Calculated properties

formula, symmetry, functional, result
silver magnesium gallium sulfide AgMg2GaS4, I-42m, r2SCAN, crystallographic density D_x 3.33 g/cm^3; energy above the convex hull of competing phases 12 meV per atom; cohesive energy (E_coh) 3.76 eV/atom
BaPrAlTiO6, P4mm, r2SCAN, crystallographic density D_x 6.33 g/cm^3; energy above the convex hull of competing phases 40 meV per atom
cesium scandium nitride CsSc16N16, I-42m, r2SCAN, crystallographic density D_x 3.94 g/cm^3; energy above the convex hull of competing phases 46 meV per atom; cohesive energy (E_coh) 6.36 eV/atom; total DOS at the Fermi energy 0.07 per eV per atom
hafnium mercury carbide Hf3Hg2C2, R-3m, SCAN, crystallographic density D_x 13.98 g/cm^3; total DOS at the Fermi energy 0.31 per eV per atom